- α-cristobalite SiO2(101) with 4.9 Q3 silanols (single Si-OH) per nm², reaction O-SiH2(NEt2)* + NH3 → O-SiH2(NH2)* + HNEt2 (co-reactant's ligand exchange; following O-H* + SiH2(NEt2)2 → O-SiH2(NEt2)* + HNEt2; the grafted Si is bonded to one O of the surface), 1.63 nm² surface cell: ωB97M-V//r²SCAN+rVV10 with a CCSD(T) cluster correction (remark: r2SCAN+rVV10 missed its lab check on barriers; a higher saddle may lie on the way; the saddle covers only part of the step) ΔE‡ (from the adsorbed state) 0.69 eV, ETS relative to separated reactants 0.21 eV, barrier for the back reaction of the adsorbed products 0.57 eV, overall energy barrier including desorption (largest rise from any state to a later one) 0.69 eV
- hydroxylated α-Al2O3 substrate, (0001) face, bridging OH site density 15.3 nm⁻², reaction O-SiMe3* + NH3 → O-H* + SiMe3(NH2) (inhibitor's displacement; following O-H* + SiMe3(NMe2) → O-SiMe3* + HNMe2; the grafted Si is bonded to one O of the surface), 1.37 nm² surface cell: ωB97M-V//r²SCAN+rVV10 (remark: not checked against measurements) ΔE‡ (from the adsorbed state) 2.36 eV, ETS relative to separated reactants 1.88 eV, barrier for the back reaction of the adsorbed products 1.92 eV
- otherwise H-covered Si(110), reaction H2O(g) → OH* + H* (dissociative adsorption) at two bonded surface atoms (bare Si and bare Si), 1.25 nm² cell: HSE06-D3(BJ)//r²SCAN+rVV10 (remark: r2SCAN+rVV10 missed its lab check on barriers) ΔE‡ (from the adsorbed state) 0.62 eV, ETS relative to separated reactants -0.27 eV, reverse activation energy 2.45 eV
- Cl-covered Si(001)-2×1, reaction BH3(g) + Cl* → BH2* + HCl(g) (exchange with a surface group; the two bonds swap partners) at a surface Ge atom next to Si, 2.36 nm² cell: HSE06-D3(BJ)//r²SCAN+rVV10 with a ωB97M-V cluster correction (remark: not checked against measurements) intrinsic activation energy (adsorbed state to transition state) 2.01 eV, TS energy relative to isolated reactants 1.75 eV, transition-state energy relative to the adsorbed products 1.70 eV, overall energy barrier including desorption (largest rise from any state to a subsequent one) 2.01 eV
- NH2/NH-terminated amorphous Si3N4 (4.3 NH2/nm², 4.3 NH/nm²), reaction BuNH2 → C4H10N* + H* (by N-H scission, opening one of the surface's Si-N bonds; BuNH2 = butylamine), 1.16 nm² supercell: rev-vdW-DF2//r²SCAN+rVV10 (remark: r2SCAN+rVV10 missed its lab check on barriers; its edge-sharing tetrahedra may be unusually reactive; one patch of a glass that a learned potential made; the slab has a lower form) barrier height measured from the adsorbed state 1.51 eV, ETS relative to the separated reactants 0.70 eV
- bare TiN(100), reaction [C2H3O2]* + Mo(MeCp)(CO)2(NO) → [C2H3O2]Mo(MeCp)(CO)(NO)* + CO (Mo(MeCp)(CO)2(NO) = dicarbonyl(methylcyclopentadienyl)(nitrosyl)molybdenum) at a full inhibitor layer of acetic acid (bound by AcOH → C2H3O2* + ½ H2; 5.6 per nm²), 1.78 nm² cell: rev-vdW-DF2//r²SCAN+rVV10 (remark: not checked against measurements; a higher saddle may lie on the way; an unconfirmed saddle; its electronic state is in doubt; other bonds change too) barrier height measured from the adsorbed state 2.41 eV
- 4H-SiC(000-1) with single-bilayer steps and hydrogen passivation everywhere but the reaction site, reaction CH3Cl(g) → CH3* + Cl* (dissociative adsorption; CH3 goes to the Si atom and Cl to the C atom) at an atom of a step's edge and the lower terrace's nearest (bare Si and bare C), 2.62 nm² surface cell: rev-vdW-DF2//r²SCAN+rVV10 (remark: r2SCAN+rVV10 missed its lab check on barriers; a lower path may exist) ΔE‡ (from the adsorbed state) 0.47 eV, ETS relative to separated reactants -0.29 eV, reverse activation energy 2.25 eV
- aminated monoclinic HfO2(001), with 3.8 bridging NH2 and 3.8 bridging OH per nm², reaction NH2* + aniline → NHPh* + NH3, 1.06 nm² cell: HSE06-D3(BJ)//r²SCAN+rVV10 (remark: r2SCAN+rVV10 missed its lab check on barriers; the slab has a lower form) barrier height measured from the adsorbed state 0.92 eV, ETS relative to the separated reactants -0.17 eV